The initial uptake of MoCl5 after the inhibitor butylphosphonic acid (100 Pa; a layer with a one-molecule gap in each cell wherever it stays) on TiN(111) with a monolayer of O occupying the next N sites and an H:O ratio of 1:3 in that layer, versus amorphous SiO$_2$ with 4.1 OH per nm² (precursor at 10 Pa) was studied in transition-state theory on r2SCAN+rVV10 (no better than guessing on published processes) (remark: this method missed its lab check on sticking probabilities; first steps on ideal surfaces, not a film's selectivity; one patch of a glass that a learned potential made; the slab has a lower form; this approach missed its lab check on selectivity; uptake on oxidised TiN is rough), where its log10 of the uptake rate on oxidised TiN over that on SiO2 (250 °C) equals 0.9, its log10 of the uptake rate on oxidised TiN over that on SiO2 (400 °C) equals 1.0 and its log10 of the uptake rate on oxidised TiN over that on SiO2 (550 °C) equals 1.0.